{"formula": "bare Mo(110) surface", "case": "band of the C-H stretch of CH bonded to two C and three Mo (the lower in wavenumber of 2 such; one mode per cell) at the reacting site after the step Pt(MeCp)Me3 → Pt(MeCp)Me2* + Me*, supercell cross-section 1.1 nm²", "xc": "r2SCAN+rVV10", "remark": "such values missed their lab check in r2SCAN+rVV10; other bonds also changed, which the equation doesn't show; the product may have lower forms", "harmonic wavenumber [cm-1]": 2923, "anharmonic wavenumber (Morse estimate) [cm-1]": 2780, "harmonic wavenumber with D in place of H [cm-1]": 2151}
{"formula": "amorphous InZnO_x (In/Zn = 1/5)", "case": "Zn atom (bonded to 3 O and 1 H; to 4 O without the defect; 1.72 Å from the defect) at an O vacancy holding one H (charge +1; as H on metal; the missing O was bonded to 1 In and 3 Zn; nearest metals Zn at 2.0 Å, Zn at 2.2 Å, In at 2.6 Å, Zn at 2.7 Å and Zn at 3.2 Å)", "xc": "LAK on r2SCAN geometries", "remark": "such values missed their lab check; a learned potential made the glass", "quadrupole coupling C_Q of ⁶⁷Zn [MHz]": 16.5}
{"formula": "monoclinic IGZO", "sg": "P2/m, no. 10", "case": "pair made of the In vacancy and Sn on the Ga site, ordered cation arrangement, at the In site with 6 O nearest neighbours, mean distance 2.19 Å, net magnetization 2 μB in charge state +2 and 1 μB in charge state +1", "xc": "r2SCAN + one-dimensional multiphonon theory with HSE06 coupling", "remark": "the same atoms are lower as another defect; one charge would lose its carrier to a band; from an extrapolated curve; such values missed their lab check badly, and real capture can be far faster", "direct multiphonon capture cross-section at 300 K (hole capture at charge +1) [cm²]": 1.2e-22}
{"formula": "reaction Ir(CO)2* → Ir(CO)* + CO* on Si-terminated IrSi(011) (axes b < a < c) precovered with 15.3 Si per nm²", "case": "cell cross-section 1.57 nm^2", "xc": "harmonic transition-state theory on rev-vdW-DF2", "remark": "this method missed its lab check on clean surfaces' barriers; the surface itself rearranges; the layer rearranges into a lower form than its reference; an adsorbed state may be short-lived; the barrier may be too high, as the path starts above the reactants' lowest state; the layer is metastable", "log10 of the forward rate constant in s⁻¹ (200 °C)": 2.6, "log10 of the forward rate constant in s⁻¹ (300 °C)": 4.3, "log10 of the forward rate constant in s⁻¹ (400 °C)": 5.5, "log10 of the backward rate constant in s⁻¹ (300 °C, per site at unit coverages)": 7.4}